cinnabar cadmium(II) telluride, +3.6% shear strain between [11-20] and [0001] / GGA-PBEsol / median of the energy distribution of optical transitions 3.194 eV / elastic strain energy 2.389 meV per atom / tangential stress 0.712 GPa
antimony selenide bromide (P3m1, #156) / rev-vdW-DF2 / median of the energy distribution of optical transitions 3.243 eV
strontium metatantalate (P4/mmm, #123), -1% biaxial strain in the (001) plane / GGA-PBEsol / median of the energy distribution of optical transitions 6.413 eV / elastic strain energy 4.224 meV per atom / mean in-plane stress (negative in compression) -4.701 GPa
PbGe<sub>2</sub>SSe<sub>2</sub> (Imm2, #44), at 2 GPa / LAK / median of the energy distribution of optical transitions 3.220 eV
PbMg<sub>2</sub>Cl<sub>6</sub> (P-31m, #162), +3.38% shear strain between [1-100] and [11-20] / DFT-LDA / median of the energy distribution of optical transitions 8.424 eV / elastic strain energy 1.441 meV per atom / tangential stress 0.576 GPa
LaAlTiO5 (C2/c) / r²SCAN / median of the energy distribution of optical transitions 8.604 eV
Ag2CdSnTe4 (I-42m), +2% uniaxial strain along [001] / MGGAC / median of the energy distribution of optical transitions 4.347 eV
NaScW2O8 (P-3m1) / MS0 / median of the energy distribution of optical transitions 8.129 eV
Na4Y2ScInS8 (C2/m) / TASK / median of the energy distribution of optical transitions 7.481 eV
RbAs<sub>4</sub>N<sub>3</sub>O<sub>6</sub> (P6/mmm, #191) / rev-vdW-DF2 / median of the energy distribution of optical transitions 6.847 eV / harmonic average of the effective mass of holes over crystal directions 2.478 m0
CuGaSnSe4 (Imma), on the lattice of CuAlSnSe4 / r²SCAN / median of the energy distribution of optical transitions 3.881 eV
monoclinic ZnCdTaN3 (#8) / r²SCAN / median of the energy distribution of optical transitions 6.252 eV
Zn<sub>3</sub>Pb<sub>5</sub>Se<sub>4</sub>Te<sub>4</sub> (Cm, #8), on the lattice of Zn3Hg5Se4Te4 / GGA-PBEsol / median of the energy distribution of optical transitions 2.185 eV
InNbF<sub>8</sub> (Amm2, #38) / rev-vdW-DF2 / median of the energy distribution of optical transitions 9.312 eV
C3H3BrO2 (Cmc21) / HSE06+BSE / median of the energy distribution of optical transitions 7.733 eV
Al4As3Sb (P-4m2) / r²SCAN+rVV10 / median of the energy distribution of optical transitions 4.537 eV
Na<sub>2</sub>TaVS<sub>4</sub> (P-62m, #189) / GGA-PBEsol (remark: doubtful: two programs disagree under PBEsol) / median of the energy distribution of optical transitions 2.922 eV
Mg<sub>2</sub>Hg<sub>3</sub>S<sub>5</sub> (I-4m2, #119) / r²SCAN / median of the energy distribution of optical transitions 5.308 eV
Ga<sub>4</sub>TiO<sub>8</sub> (C2/m, #12) / r²SCAN / median of the energy distribution of optical transitions 8.466 eV
CdZnSSe (P63mc) / r²SCAN / median of the energy distribution of optical transitions 6.009 eV
Zr<sub>2</sub>HfS<sub>2</sub>Se<sub>4</sub> (P3m1, #156), +1.5% biaxial strain in the (0001) plane, other dimensions held / rev-vdW-DF2 / median of the energy distribution of optical transitions 2.671 eV / elastic strain energy 4.575 meV per atom / mean in-plane stress (negative in compression) 2.058 GPa
NaAlS<sub>2</sub> (R3m, #160), on the lattice of AgAlS2 / r²SCAN / median of the energy distribution of optical transitions 7.349 eV
CuCd<sub>2</sub>InS<sub>4</sub> (Cm, #8) / N12 / median of the energy distribution of optical transitions 4.921 eV
SrW<sub>2</sub>Se<sub>6</sub> (C2/m, #12) / HSE06+BSE / median of the energy distribution of optical transitions 2.798 eV
KSrSb (P4/nmm, #129) / HSE06+BSE / median of the energy distribution of optical transitions 2.977 eV
Ba<sub>2</sub>Sc<sub>2</sub>O<sub>5</sub> (Pbam, #55), at 2 GPa / r²SCAN / median of the energy distribution of optical transitions 8.664 eV
CSe2 (Cmce) / r²SCAN / median of the energy distribution of optical transitions 3.575 eV
BTe (P-3m1) / HSE06+BSE / median of the energy distribution of optical transitions 4.662 eV
SO2 (Aea2), +0.8% uniaxial strain along [100] / r²SCAN+D3(BJ) / median of the energy distribution of optical transitions 9.460 eV / elastic strain energy -0.017 meV per atom / uniaxial stress σ (positive in tension) 0.135 GPa
AuCuBi<sub>2</sub>O<sub>2</sub>S<sub>2</sub> (P-4m2, #115) / rev-vdW-DF2 / median of the energy distribution of optical transitions 3.655 eV
AgAuBr4 (C2/m) / HSE06+BSE / median of the energy distribution of optical transitions 1.634 eV
monoclinic TiZrHfS3Se3 (Cm, No. 8) / TASK / median of the energy distribution of optical transitions 3.759 eV